First-principles data

With r2SCAN molecular dynamics, we obtain for one impact of a neutral 5 eV O atom on 1L-WSe2 (perpendicular impact, aimed 0.51 Å laterally from a surface Se at the very top and 1.48 Å from a W atom 1.7 Å beneath the top, 0 K slab, at the instant of greatest force on the projectile) (remark: one trajectory, not a mean) a force acting on the projectile of 42.2 eV/Å, a distance between the projectile and the nearest Se atom of 1.29 Å and a projectile depth coordinate measured from the host's highest atom (positive into the solid) of -1.17 Å.

With r2SCAN, we obtain for interstitial O next to a vacancy of V in Al3V (space group I4/mmm) (D022 structure) (remark: not checked against measurements) a formation energy relative to the most stable O site in the extreme Al-rich limit, where a native defect has zero formation energy of 0.00 eV, a formation energy relative to the most stable O site in the extreme V-rich limit, where a native defect has zero formation energy of 0.65 eV and a formation energy above that of the most favorable O site, for chemical potentials at the middle of their allowed range of 0.00 eV.

Calculations on a free-standing ZrO2 slab (parent phase: monoclinic P21/c, orientation: (-111), cation layers: 6) (1 Zr of the second cation layer replaced by Be, with 1 O vacancy, per 44 Å² cell, no adsorbates) with LDA on r2SCAN+rVV10 geometries (remark: not checked against measurements; includes a lasting rearrangement of the host; includes a move of the O vacancy to the surface) yield an incorporation energy per Be dopant from wurtzite BeO, with monoclinic ZrO2 as by-product of 2.335 eV per Be and a Δ(E_vac,near − E_vac,far) on doping (faces near to and far from the dopants) of -0.23 eV.

Calculations on a vacancy of Sb in zinc-blende GaSb (space group F-43m) (net spin 0 μB at charge +1 and 1 μB at charge 0) with HSE06 (remark: one charge is never the lowest (negative U); such values missed their lab check) yield a lattice relaxation energy in charge state +1, starting from the relaxed structure of charge state 0 of 0.38 eV and a lattice relaxation energy in charge state 0, starting from the relaxed structure of charge state +1 of 0.31 eV.